Simulation summary

[PBEsol ΔSCF on r²SCAN+rVV10 geometries] adsorbate-free Ru(0001), surface Ru atom (bonded to H and 9 Ru, and to Si of the adsorbate; 0.1 Å above the adsorbate-free surface's top heavy atom; one of 3 alike) beside the adsorbed product of the step SiH3* → SiH2* + H* (earlier: SiH4 dissociates at its bond to H), coverage 0.99 per nm² (remark: its lab check passed, but had no case like this; the product may have lower forms): Ru 3d5/2 BE (vs. E_F, one-point calibration to experiment) = 279.65 eV, ΔE_B(Ru 3d5/2) relative to the substrate line = -0.35 eV